Computed values

We ran ωB97M-V//ωB97X-D3(BJ) on the gas-phase dissociative electron attachment e⁻ + Si(OMe)2(OtBu) → Si(OMe)2 + OtBu⁻ (remark: not checked against measurements) and found that its minimum energy thermochemically required for the reaction at 0 K is 0.93 eV.
We ran PBE0-D3(BJ)//ωB97X-D3(BJ) on the WHF₃ + H⁻ channel of DEA to gaseous WH₂F₃ (remark: not checked against measurements) and found that its minimum energy thermochemically required for the reaction at 0 K is 1.52 eV.
When the gas-phase dissociative ionization e⁻ + SnH2I → SnHI + H⁺ + 2 e⁻ is calculated with CCSD(T)//ωB97X-D3(BJ) (remark: not checked against measurements), the minimum energy thermochemically required for the reaction at 0 K is 15.20 eV.
When the gas-phase dissociative electron attachment e⁻ + WF6 → WF5 + F⁻ is calculated with CCSD(T)//ωB97X-D3(BJ) (remark: not checked against measurements; some of this molecule's thresholds have a large triples correction), the minimum energy thermochemically required for the reaction at 0 K is 1.67 eV.
We ran r2SCAN-D4//ωB97X-D3(BJ) on the gas-phase dissociative electron attachment e⁻ + Ir(EtCp)(CO) → Ir(CO) + EtCp⁻ (remark: not checked against measurements; a ground state's spin is unsure) and found that its minimum energy thermochemically required for the reaction at 0 K is 1.67 eV.
We ran CCSD(T)//ωB97X-D3(BJ) on the gas-phase ion-pair formation e⁻ + AsH2Br → AsH2⁺ + Br⁻ + e⁻ (remark: not checked against measurements) and found that its minimum energy thermochemically required for the reaction at 0 K is 8.62 eV.
We ran B2GP-PLYP-D3(BJ)//ωB97X-D3(BJ) on the Ge⁻ + F channel of DEA to gaseous GeF (remark: not checked against measurements) and found that its minimum energy thermochemically required for the reaction at 0 K is 4.10 eV.
When the gas-phase dissociative ionization e⁻ + GeH2I → GeHI + H⁺ + 2 e⁻ is calculated with B2GP-PLYP-D3(BJ)//ωB97X-D3(BJ) (remark: not checked against measurements), the minimum energy thermochemically required for the reaction at 0 K is 15.47 eV.